Calculated properties

PBEsol ΔSCF on HSE06 geometries run on (001)Si/SiO2 structure (model no. 2), Si atom (bonded to 3 O at 1.61 to 1.65 Å and 1 Si at 2.56 Å; 1.3 Å from the defect's centre; 1.5 Å into the amorphous SiO2 from the interface) at an O vacancy (charge 0; 0.2 Å into the amorphous SiO2 from the interface) in a stack (remark: atoms' shifts narrowly missed their lab check; one small model of the interface; the frozen core made Si's shifts 12% too large in test molecules; includes this model's interface dipole) finished: ΔBE(Si 2p) vs. the interior mean of defect-free Si = 2.65 eV, initial-state component of the Si 2p binding-energy shift, referenced to the average peak position inside the pristine silicon = 1.61 eV, final-state component of the Si 2p CLS (vs. defect-free Si interior average) = 1.04 eV